At the DFT (LDA) level, wurtzite AlSb(11-20) (13.0 Å film) shows an electron affinity of 4.08 eV. Experiment gives AlSb (zincblende, F-43m) an electron affinity of 3.65 eV.
According to rSCAN, CsKF2 (P4/mmm, No. 123) (remark: doubtful) has a hole mass (harmonic mean over directions) of 1.561 m_e.
At the DFT-PBEsol level, F substituting for O (site 2 of 4) in PbCaTi2O6 (Pmm2) (16.7% F) (remark: doubtful) shows a change in volume per atom of -2.983 %.
According to DFT-PBE, Fe2Ni3Al5 (C2/m, No. 12) has a density of states within about 0.2 eV of the Fermi level of 0.489 states/eV per atom.